First-principles data

Crystal, Space group, Case, Functional, Surface energy γ [J m⁻²]
monoclinic Sb4Se3S3, P2_1/m, (001) slab, r2SCAN+rVV10, 0.21